Calculated properties

Zr3Ti3Sn2 (Pm)
functional: PET-OMAD-S (machine-learned potential)
formation energy from the elements: -0.3 eV/atom

AgNbSe3 (Cmcm, #63)
functional: r2SCAN meta-GGA
formation energy from the elements: -0.6 eV/atom

NiSi2Zr (Cmcm, #63)
functional: r2SCAN meta-GGA
formation energy from the elements: -0.8 eV/atom

CrO4Sn (I-4m2, #119)
functional: HSE06 hybrid DFT
remark: doubtful: it includes the strain energy of another functional's geometry
formation energy from the elements: -1.6 eV/atom

YPdAs (Pnma)
functional: PET-OMAD-S (machine-learned potential)
formation energy from the elements: -1.2 eV/atom

Hf3NiGe2 (Pnma)
functional: MACE-MPA-0 (machine-learned potential)
formation energy from the elements: -0.7 eV/atom

Al4AsB2N2P3 (P1, #1)
functional: r2SCAN meta-GGA
formation energy from the elements: -0.6 eV/atom

SbSc4Se2Te (P2/m, #10)
functional: PET-MAD-S 1.6 (machine-learned potential)
formation energy from the elements: -1.5 eV/atom

Ga7P3As4 (R3m)
functional: r2SCAN+D3(BJ)-ATM
formation energy from the elements: -0.5 eV/atom

GeO2 (C2/m, #12)
functional: r2SCAN meta-GGA
formation energy from the elements: -1.8 eV/atom
measured: GeO2 (phase not stated): formation enthalpy = -580 kJ/mol (298 K)

Ni3Ti5 (Im-3m, #229)
functional: r2SCAN+rVV10
formation energy from the elements: -0.2 eV/atom

Ge2Pd5Pt3Si4Sn2Zr8 (Cm, #8)
functional: r2SCAN+rVV10
formation energy from the elements: -0.9 eV/atom

Cu5Mg (C2/m, #12)
functional: DFT-LDA
remark: doubtful: it includes the strain energy of another functional's geometry
formation energy from the elements: 0.0 eV/atom

NbIr3 (Pm-3m)
functional: r2SCAN+SOC
remark: doubtful: it includes the strain energy of another functional's geometry
formation energy from the elements: -0.7 eV/atom

Na2MoCl6 (P-31m)
functional: DFT-LDA
remark: doubtful: it includes the strain energy of another functional's geometry
formation energy from the elements: -1.6 eV/atom
measured: Na2MoCl6 (phase not stated): formation enthalpy = -1376 kJ/mol (single crystal, 298 K)

Br6CdMn2 (C2/m, #12), freestanding sheet, 1 layer
functional: TM
remark: doubtful: it includes the strain energy of another functional's geometry
formation energy from the elements: -1.0 eV/atom

Au2GeO3 (Cc)
functional: MACE-MPA-0 (machine-learned potential)
remark: doubtful: it relaxed to a cell whose proportions differ from the given one's by over 8%
formation energy from the elements: -0.7 eV/atom

SrCaGeS4 (Fdd2)
functional: AM05
remark: doubtful: it includes the strain energy of another functional's geometry
formation energy from the elements: -1.3 eV/atom

Hf3N8Nb2V2Zr (P1, #1)
functional: r2SCAN meta-GGA
formation energy from the elements: -1.5 eV/atom

CsRhSe2 (R3m, #160)
functional: r2SCAN meta-GGA
formation energy from the elements: -0.8 eV/atom

OsSbTe (P2_1/c, #14)
functional: HSE06 hybrid DFT
remark: doubtful: it includes the strain energy of another functional's geometry
formation energy from the elements: -0.3 eV/atom

Fe3GaTa2 (P6_3/mmc, #194)
functional: r2SCAN+rVV10
remark: doubtful: it includes the strain energy of another functional's geometry
formation energy from the elements: -0.2 eV/atom

Pt8W (I4/mmm, #139)
functional: PET-OMAD-S (machine-learned potential)
formation energy from the elements: -0.2 eV/atom

AlCo3Sc2 (P6_3/mmc, #194)
functional: r2SCAN-L
remark: doubtful: it includes the strain energy of another functional's geometry
formation energy from the elements: -0.4 eV/atom